DFT results

Crystal	System	Method	Remark	O 1s core ionization energy (relative to the vacuum level of the surface with no adsorbate, calibrated using one experimental peak) [eV]	O 1s binding energy shift relative to the substrate peak [eV]
amorphous SiO₂ with a surface OH density of 4.1 nm⁻²	surface O atom (bonded to Si, and to Ti of the adsorbate; 0.5 Å below the adsorbate-free surface's top heavy atom; one of 2 alike) beside the adsorbed product of the step O-H* + O-TiI3* → (O)2TiI2* + HI (earlier: TiI4 binds at O-H and loses I as HI), coverage 0.69 per nm²	HSE06 ΔSCF on r²SCAN+rVV10 geometries	its lab check passed, but had no case like this; one small patch, and a learned potential made the glass; the surface is metastable, as it has a lower form; the product may have lower forms	537.33	-0.84
bare m-HfO₂(001) surface	surface O atom (bonded to 2 Hf, and to Si of the adsorbate; 0.2 Å below the adsorbate-free surface's top heavy atom; one of 2 alike) beside intact adsorbed SiCl4, coverage 0.95 per nm²	HSE06 ΔSCF on r²SCAN+rVV10 geometries	its lab check passed, but had no case like this; the surface is metastable, as it has a lower form; at best metastable, as a reacted form is lower	535.75	-0.29